First-principles data

Crystal & Space group & System & Method & Calculated band-gap energy [eV] \\
\hline
NaAs₃O₄I₂ & Amm2, No. 38 & pressure: 2 GPa & DFT-HSE06 & 1.04 \\
CdZnSeTe & Pmm2, No. 25 & - & DFT-HSE06 & 1.53 \\
CH4N2S & Pmc21 & - & r2SCAN0 & 5.57 \\
BaCuSO & Pmmm, No. 47 & +0.75% uniaxial strain parallel to [001] & PBEsol+DMFT & 0.00 \\
MgZr₃Ir₂NiGa₂ & Amm2, No. 38 & - & HSE03+SOC & 0.00 \\
SrP & P6₃/mmc, No. 194 & initial structure: wurtzite & DFT (LDA) & 0.00 \\
SiGe₃N₄O₂ & P1, No. 1 & (001) biaxial strain, ε∥ = +4.5%, ε⊥ = 0 & DFT-HSE06 & 4.08 \\
SrMoO3 & Imma & +4.5% shear strain between [100] and [001] & rev-vdW-DF2 & 0.00 \\